formula; case; theory; remark; result
Si(100)-(2×1), with one H on each dimer atom; "band of the Hf-N stretch of N bonded to two C and Hf (mixed with the rock of CH3 bonded to N; symmetric N-C stretch of CH3 bonded to N; 2 modes per cell) at the reacting site after the step Si-H* + HfCp(NMe2)3 → Si-Hf(C5H5)(NMe2)2* + HNMe2, 1.2 nm² cell"; r2SCAN+rVV10; the product may have lower forms; "average length of the bonds undergoing the stretching vibration 2.017 Å; Cartesian interatomic force constant along the bond 18.5 eV/Å²; participation of the named motion in the band 46 %"
surface-hydroxylated m-HfO2(-111) (2.3 OH_t and 2.3 OH_br per nm²); "V atom (in C6H14O3V; bonded to 3 O, and to 2 O of the surface) of the adsorbed product of the step O-H* + VO(OiPr)3 → O-VO(OiPr)2* + iPrOH, coverage 0.76 per nm²"; r2SCAN ΔSCF on r2SCAN+rVV10 geometries; "not checked against measurements; the product may have lower forms; less sure for a transition metal in a compound"; initial-state part of the V 2p3/2 shift (relative to V bonded to 4 O in gaseous VO(OiPr)3) 0.87 eV